{"compound": "B₂Al₅P₂As₅", "space_group": "R3m, No. 160", "method": "DFT (PBE)", "crystallographic density Dx [g/cm³]": 3.502, "average distance from each atom to its closest neighbor [angstrom]": 2.285, "cell length a [angstrom]": 3.826, "cell parameter along the c axis [angstrom]": 66.53, "mean distance between the boron site and the 4 closest atoms [angstrom]": 2.250}